Calculated properties

Crystal & System & Method & Remark & Lower limit of log10 r$_{uptake}$(Cu(111)) − log10 r$_{uptake}$(HfO$_{2}$) at 150 °C & Upper end of the range of log10(rate on Cu(111) / rate on HfO$_{2}$) for uptake at 150 °C \\
\hline
pristine Cu(111) compared to a-HfO$_{2}$ with a surface OH density of 6.7 per nm² & initial uptake of HfCl4 after the inhibitor pyrrole (100 Pa; a full layer wherever it stays), precursor gas at 10 Pa & transition-state theory on optB88-vdW//r2SCAN+rVV10 (no better than guessing on published processes) & r2SCAN+rVV10 missed its lab check on sticking probabilities; first steps on ideal surfaces, not a film's selectivity; one patch of a glass that a learned potential made; the limits are for a further step that takes 1 s or no time; this approach missed its lab check on selectivity; uptake on Cu(111) is rough; uptake on HfO2 is rough & -8.1 & 0.0 \\